First-principles data

Crystal	Symmetry	Case	Functional	Remark	Result
orthorhombic ScHf₃Pt₂	Pmc2₁, #26	-	r²SCAN	-	mean density of states in a window of roughly ±0.4 eV centred on E_F 0.524 states/eV per atom
tetragonal CaMg₄Sn₃	P4/mmm, #123	neutral Mg-site vacancy, simulation box of 32 atoms	HSE	-	mean density of states in a window of roughly ±0.4 eV centred on E_F 0.186 states/eV per atom
Lu3NiGa2In3	P-62m	-	HSE	doubtful: it includes the strain energy of another functional's geometry	formation energy per atom -0.6 eV atom⁻¹
monoclinic Pd₂Hf₃Si₄	C2/m, #12	-	rMS-RPBEl	doubtful: it includes the strain energy of another functional's geometry	formation energy per atom -0.7 eV atom⁻¹
tetragonal Pd₈Au (100) surface	I4/mmm, #139	thickness t = 4.1 Å	r²SCAN	-	work function 4.5 eV
BiAlTe3	P21/m	(110) surface, 11.1 Å film	GGA-PBEsol	-	ionization potential 5.4 eV
FeCo₄Ge	-	(100) slab, slab thickness of about 15 Å, surface indexed in the ordered cell	HISS	doubtful	work function 3.9 eV
trigonal W₂Mo₂Se₃Te₅	P3m1, #156	neutral Se-site vacancy (site 3 of 3), 36-atom cell, chemical potentials of the pure elements	PET-OMAD-S (machine-learned potential)	doubtful: it includes the strain energy of another functional's geometry	defect formation enthalpy ΔH_f 3.7 eV
tetragonal ordered Hf₀.₅Ti₁.₅Cu (110) surface	P4mm, #99	thickness t = 4.2 Å	GGA-PBEsol	-	mean density of states in a window of roughly ±0.2 eV centred on E_F 1.504 states/eV per atom
rhombohedral Cs₄Na₄Tl₄BiSb₃	R3m, #160	-	HSE	-	calculated band gap E_g 0.7 eV
KCN	Pmmn	(001) surface, 10.5 Å film	PET-OMAD-S (machine-learned potential)	-	surface formation energy 0.3 J/m2
tetragonal CoIn₆	P4/mmm, #123	substitutional Zn impurity at the In site (site 1 of 3), 1 of 24 replaced	vdW-DF3-opt2	-	mean density of states in a window of roughly ±0.4 eV centred on E_F 0.587 states/eV per atom